Calculated properties

MACE-MPA-0 (machine-learned potential) run on ScZrLiZn [P4mm, No. 99] (remark: doubtful: it relaxed to a cell whose proportions differ from the given one's by over 8%) finished: lowest optical phonon at the zone centre (negative if imaginary) = 114.6 cm⁻¹
HSE06 run on TiZnIn2 [P4/mmm, No. 123] (remark: doubtful: differences from other cells or methods may come from unequal k-meshes, smearings or other settings) finished: shear modulus (Hill average) = 53.31 GPa, Young's modulus (Hill average) = 134.3 GPa, elastic constant C11 = 170.5 GPa, elastic constant C12 = 51.52 GPa, elastic constant C13 = 55.57 GPa, elastic constant C33 = 171.3 GPa
PET-MAD-S 1.6 (machine-learned potential) run on Mg2SiSn [I4/mmm, No. 139] finished: elastic constant C11 = 56.65 GPa, elastic constant C12 = 64.72 GPa, elastic constant C13 = 24.53 GPa, elastic constant C33 = 111.3 GPa, elastic constant C44 = 11.02 GPa
r2SCAN run on Hf3AuAl3Si2 [P-62m] finished: resistivity at 300 K = 125.8 μΩ cm
SCAN run on ZrNbAl4 [F-43m] finished: volume = 16.6 Å³ per atom
r2SCAN run on ScAuO2 [R-3m] finished: lowest optical phonon at the zone centre (negative if imaginary) = 112.4 cm⁻¹, mean lattice thermal conductivity at 300 K = 18.96 W/(m K), mean lattice thermal conductivity at 300 K with a single isotope of each element = 18.98 W/(m K)
r2SCAN run on bismuth oxysulfide (Bi2O2S) [P-3m1, No. 164], biaxially strained by -2% in the (0001) plane finished: calculated band gap = 1.95 eV
rVV10 run on Zr3S4Te2 [P-3m1], +1% biaxial strain in the (0001) plane, other dimensions held finished: lowest optical phonon at the zone centre (negative if imaginary) = 18.21 cm⁻¹
LDA run on barium metaplumbate (BaPbO3) [R-3, No. 148] (remark: doubtful: it includes the strain energy of another functional's geometry) finished: energy of formation = -1.97 eV per atom
MACE-MPA-0 (machine-learned potential) run on GaAlBAs3 [Imm2] finished: energy of formation = -0.11 eV per atom
BEEF-vdW run on As3PSe6 [Pm, No. 6] finished: shear modulus (Hill average) = 7.24 GPa, Young's modulus (Hill average) = 18.41 GPa, Poisson's ratio (Hill average) = 0.272
LDA run on Tl2In3Br3I2 [C2/m] finished: volume = 35.1 Å³ per atom
revM11 run on BN [F-43m] finished: calculated band gap = 11.34 eV [experiment: band gap 6.5 eV (cubic)]
PBEsol run on MgGaBi [F-43m, No. 216] (remark: doubtful: the gap is so narrow that the bands may be inverted) finished: mean electron mass = 0.13 electron masses
LDA run on InPS2Se2 [P1, No. 1] (remark: doubtful) finished: mean electron mass = 1.30 electron masses
PET-MAD-S 1.6 (machine-learned potential) run on dihafnium silicide (Hf2Si) [I4/mcm, No. 140], uniaxially strained by +2% along [110], zero transverse strain finished: energy relative to the unstrained cell = 5.257 meV/atom, uniaxial stress, positive in tension = 4.512 GPa